When Mo$_2$Ta$_5$ (C2/m) is calculated with r²SCAN, the mean atoms-in-molecules (AIM) charge on Ta is 0.19 e and the mean atoms-in-molecules (AIM) charge on Mo is -0.48 e.
We ran r2SCAN+rVV10 on Hg$_2$PbSe$_4$Tl$_2$ (C2/m) and found that its E$_{form}$ is -0.37 eV/atom.
When Bi$_4$CaLa$_2$Sc (P2/m) is calculated with r2SCAN+rVV10, the distance between the nearest scandium and bismuth atoms is 3.08 Å, the distance between the nearest calcium and bismuth atoms is 3.19 Å and the distance between the nearest lanthanum and bismuth atoms is 3.24 Å.
When Al$_4$NiPdSr$_2$ (Amm2) is calculated with r²SCAN, the imaginary part of the interband dielectric function at 0.5 eV is 70, the imaginary part of the interband dielectric function at 0.75 eV is 54, the imaginary part of the interband dielectric function at 1 eV is 28, the imaginary part of the interband dielectric function at 1.25 eV is 18, the imaginary part of the interband dielectric function at 1.5 eV is 13 and the imaginary part of the interband dielectric function at 2 eV is 8.7.
We ran r2SCAN+U on Na2Co(SeO4)2·2H2O (P-1) and found that its magnitude of C$_Q$(Co) is 102 MHz, its highest zero-field quadrupole resonance frequency of the Co nuclei is 20.4 MHz, its selenium electric field gradient (V$_{zz}$) is -3.08 ×10²¹ V/m² and its EFG asymmetry parameter η at the Se site is 0.25.
We ran r²SCAN on Ce$_3$Li$_5$S$_8$ (R$\bar{3}$m) and found that its saturation magnetisation μ_0M_s is 0.035 T and its spin polarisation at the Fermi level is 100 %.
We ran r2SCAN+rVV10 on C$_{16}$H$_{16}$N$_4$ (P$\bar{1}$) and found that its E$_{form}$ is 0.04 eV/atom.
We ran r2SCAN with spin–orbit coupling on ClMg$_2$O$_4$P (Pna2$_1$) and found that its spin-orbit-induced spin splitting in the valence band is 1 meV and its CB spin splitting is 0.00 meV.